Cs adatom on free-standing O-doped 1H-MoSe₂ monolayer (one upper-face Se replaced by O), at the saddle point for penetration through the sheet; r2SCAN+rVV10; shortest Cs-Se distance: 2.88 Å; deformation energy of the sheet: 7.39 eV